An O atom (in Cl2HHfO; bonded to H and Hf, and to Hf of the surface) of the adsorbed product of the step O-HfCl3* + H2O → O-HfCl2(OH)* + HCl (earlier: HfCl4 binds at O-H and loses Cl as HCl) on hydroxylated monoclinic HfO2(001), with 7.6 bridging OH per nm² (coverage 0.95 per nm²) was studied in r²SCAN ΔSCF on r²SCAN+rVV10 geometries (remark: its lab check passed, but had no case like this; the product may have lower forms), where its O 1s core ionization energy (relative to the vacuum level of the surface with no adsorbate, calibrated using one experimental peak) equals 537.23 eV, its ΔBE(O 1s) vs. the substrate peak equals 1.93 eV, its O 1s XPS shift due to initial-state effects, measured from the substrate's own peak equals 0.73 eV and its core-hole screening contribution to the O 1s BE shift relative to the substrate signal equals 1.20 eV.